Calculated properties

Li₂Ge₂Te₃ (Cm, no. 8)
functional: r2SCAN meta-GGA
mass density: 4.90 g/cm^3
formation energy with respect to competing phases: 95 meV per atom
E_coh: 2.99 eV atom⁻¹